Calculated properties

1. B5CuO10Tb (Ibam): r²SCAN+U electron occupation of the 2p subshell per oxygen atom 4.9, centroid of the occupied O 2p PDOS (E_VBM = 0) -3.58 eV
2. B2CoO6Si (R-3): r²SCAN+U electron occupation of the 2p subshell per oxygen atom 5.0, centroid of the occupied O 2p PDOS (E_VBM = 0) -3.75 eV
3. Ag2PbO2 (C2/c): r²SCAN electron occupation of the 4d subshell per silver atom 9.7, centroid of the occupied Ag 4d PDOS (E_VBM = 0) -3.29 eV, electron occupation of the 6s subshell per lead atom 1.7, centroid of the occupied Pb 6s PDOS (E_VBM = 0) -6.32 eV, electron occupation of the 6p subshell per lead atom 1.2, centroid of the occupied Pb 6p PDOS (E_VBM = 0) -3.25 eV
4. Al4Sn3Sr11 (Fm-3m): r²SCAN electron occupation of the 3p subshell per aluminum atom 2.9, occupied Al 3p band centre relative to EF -1.87 eV, electron occupation of the 5s subshell per tin atom 1.7, occupied Sn 5s band centre relative to EF -6.78 eV, electron occupation of the 5p subshell per tin atom 4.4, occupied Sn 5p band centre relative to EF -1.28 eV
5. V4WMo3 (Pmmm): r²SCAN electron occupation of the 3d subshell per vanadium atom 3.9, occupied V 3d band centre relative to EF -1.60 eV, electron occupation of the 5d subshell per tungsten atom 5.0, occupied W 5d band centre relative to EF -2.20 eV, electron occupation of the 4d subshell per molybdenum atom 5.4, occupied Mo 4d band centre relative to EF -2.13 eV
6. Ba3BiSb (P21/c): r²SCAN+rVV10 electron occupation of the 5p subshell per barium atom 6.0, centroid of the occupied Ba 5p PDOS (E_VBM = 0) -13.77 eV, electron occupation of the 6s subshell per bismuth atom 1.8, centroid of the occupied Bi 6s PDOS (E_VBM = 0) -9.68 eV, electron occupation of the 6p subshell per bismuth atom 4.9, centroid of the occupied Bi 6p PDOS (E_VBM = 0) -1.17 eV
7. MgO13Te6 (R-3): r²SCAN electron occupation of the 5s subshell per tellurium atom 1.4, centroid of the occupied Te 5s PDOS (E_VBM = 0) -8.16 eV, electron occupation of the 5p subshell per tellurium atom 1.9, centroid of the occupied Te 5p PDOS (E_VBM = 0) -4.38 eV, electron occupation of the 2p subshell per oxygen atom 5.0, centroid of the occupied O 2p PDOS (E_VBM = 0) -2.83 eV
8. C15H11ClN4 (P-1): r²SCAN+rVV10 electron occupation of the 2p subshell per carbon atom 2.7, centroid of the occupied C 2p PDOS (E_VBM = 0) -5.35 eV, electron occupation of the 1s subshell per hydrogen atom 0.7, centroid of the occupied H 1s PDOS (E_VBM = 0) -6.42 eV, electron occupation of the 2p subshell per nitrogen atom 3.3, centroid of the occupied N 2p PDOS (E_VBM = 0) -4.78 eV
9. WCl3 (tungsten(III) chloride) (P1): r²SCAN+U+rVV10 electron occupation of the 5d subshell per tungsten atom 4.5, centroid of the occupied W 5d PDOS (E_VBM = 0) -3.30 eV, electron occupation of the 3p subshell per chlorine atom 5.3, centroid of the occupied Cl 3p PDOS (E_VBM = 0) -3.09 eV
10. Au14InGe (Amm2): r²SCAN electron occupation of the 4s subshell per germanium atom 1.7, occupied Ge 4s band centre relative to EF -7.95 eV, electron occupation of the 4p subshell per germanium atom 2.8, occupied Ge 4p band centre relative to EF -4.14 eV
11. AsCaP (C2): r²SCAN electron occupation of the 4s subshell per arsenic atom 1.7, centroid of the occupied As 4s PDOS (E_VBM = 0) -11.06 eV, electron occupation of the 4p subshell per arsenic atom 3.8, centroid of the occupied As 4p PDOS (E_VBM = 0) -3.33 eV, electron occupation of the 3p subshell per phosphorus atom 3.9, centroid of the occupied P 3p PDOS (E_VBM = 0) -3.47 eV
12. IrO12Sr4Ti3 (P4/m): r²SCAN electron occupation of the 3d subshell per titanium atom 2.0, centroid of the occupied Ti 3d PDOS (E_VBM = 0) -4.31 eV, electron occupation of the 5d subshell per iridium atom 6.6, centroid of the occupied Ir 5d PDOS (E_VBM = 0) -3.78 eV, electron occupation of the 2p subshell per oxygen atom 5.1, centroid of the occupied O 2p PDOS (E_VBM = 0) -3.50 eV